{"compound": "GaSn11", "space_group": "Cm, #8", "method": "MACE-MPA-0 (machine-learned potential)", "bulk modulus [GPa]": 45}